Simulation summary

DFT-PBE run on Bi2Cl5F (space group I4/mmm) (remark: doubtful: the cell and its end members may not have kept one structure) finished: ΔE_mix vs. Pm-3m BiF3 and Pm-3m BiCl3 = 15.52 meV atom⁻¹
DFT-PBE run on Pb5SSe4 (space group Immm, No. 71), (100) surface plane, slab thickness = 4.4 Å finished: ionization energy = 4.81 eV
HSE06@PBE run on InCsI2 (space group P-3m1, No. 164), (10-10) surface plane, slab thickness = 4.5 Å finished: calculated min. direct gap = 3.008 eV
DFT-PBE run on C14 Mg2Sr finished: D(E) averaged from about 0.4 eV below to about 0.4 eV above E_F = 0.772 states/eV per atom
PBE+D3(BJ) run on MoSSe (space group Cm, No. 8), freestanding sheet, 3-layer stack (remark: doubtful) finished: EA = 4.22 eV
PET-OMat-S (machine-learned potential) run on SrBr2 (space group Pnma) finished: E_form = -2.29 eV/atom; vs experiment: SrBr2 (α, P4/n): formation enthalpy = -718 kJ/mol (298 K)
DFT-r2SCAN run on In5CuSe8 (space group F-43m, No. 216), neutral Cu-on-Se antisite defect (CuSe) (next to 1 Cu and 3 In), 28-atom cell, μ_i = μ_i(pure element) finished: defect formation enthalpy ΔH_f = 3.32 eV
PET-OMat-S (machine-learned potential) run on delta-TiH2 (space group Fm-3m), neutral Ti vacancy, 48-atom cell, H-rich finished: defect formation enthalpy ΔH_f = 0.56 eV
MACE-MPA-0 (machine-learned potential) run on Al3FeLu2 (space group R-3m, No. 166), neutral Fe vacancy (VFe), 24-atom cell, μ_i = μ_i(pure element) finished: defect formation enthalpy ΔH_f = 1.02 eV
PBE+D3(BJ) run on NbWS4 (space group P-6m2), Ta substituting for W, 1 in 4 (remark: doubtful) finished: D(E) averaged from about 0.4 eV below to about 0.4 eV above E_F = 0.470 states/eV per atom
PBE+D3(BJ) run on WTeS (space group C2/m, No. 12), In dopant on a W site (InW) (site 2 of 2), 25% In substitution finished: a-axis lattice constant = 27.27 Å, b-axis length = 3.350 Å, unit cell dimension c = 5.877 Å, avg. dopant–NN distance (3 neighbors) = 2.487 Å, relative change in volume per atom = 6.222 %
revPBE+D3(BJ) run on AuAlTe2 (space group R3m) finished: D(E) averaged from about 0.2 eV below to about 0.2 eV above E_F = 0.202 states/eV per atom, Fermi velocity averaged over the Fermi surface = 3.679 10⁵ m/s
DFT-r2SCAN run on In5P4As (space group I-4m2, No. 119), (100) surface plane, slab thickness = 4.2 Å finished: EA = 3.49 eV
DFT-PBE run on NiPtSi2 (space group Pmn21, No. 31) finished: atomic volume = 13.9 Å3/atom
DFT-PBEsol run on Ge3Si3N8 (space group P-6, No. 174), neutral Ge vacancy (VGe), periodic cell with 28 atoms (remark: doubtful) finished: maximum local spin moment = 0.603 μB
DFT-PBEsol run on Li2Rb2SeS (space group P21/m, No. 11), neutral S vacancy (VS), 24-atom cell, μ_i = μ_i(pure element) finished: defect formation enthalpy ΔH_f = 4.55 eV
DFT-PBEsol run on ScInGaN3 (space group P3m1) finished: E_form = -0.64 eV/atom
DFT-PBEsol run on L12 FeNi3 (space group Pm-3m, No. 221) (remark: doubtful) finished: Fermi velocity averaged over the Fermi surface = 3.251 10⁵ m/s
TPSS run on Ga3AlP3As (space group R3m), neutral P vacancy (site 2 of 3), 32-atom cell (remark: doubtful) finished: net μ_spin per cell = 0.156 μB, maximum local spin moment = 0.015 μB
DFT-PBEsol run on InCuO2 (space group P3m1, No. 156), (11-20) surface plane, slab thickness = 3.5 Å finished: calculated min. direct gap = 1.020 eV
DFT-PBEsol run on PdAuSn8, (010) film, about 12 Å thick (on the ordered crystal's own axes), with Bi for the outermost Sn finished: workfunction = 3.98 eV
DFT-PBEsol run on rutile-type RhO2, (110) surface plane, slab thickness = 12.7 Å finished: workfunction = 6.54 eV
DFT-PBE run on lonsdaleite-type Sn, (0001) surface plane, hydrogen-terminated film, 7.7 Å thick finished: ionization energy = 4.67 eV
rev-vdW-DF2 run on WTaS3Se (space group P3m1, No. 156), Sb dopant on a Se site (SbSe), 1-in-4 replacement finished: substitution energy E_sub = 2.12 eV